| Compound | Space group | System | Theory | Remark | Result |
|---|---|---|---|---|---|
| Ta2O5 | Cmmm | (010) surface, 19.7 Å film | DFT-PBEsol | doubtful: it includes the strain energy of another functional's geometry | γ_surf 0.80 J/m^2 |
| BiSbSeTe2 | R3m | sheet, 1 layer | DFT (LDA) | doubtful | EA 4.59 eV |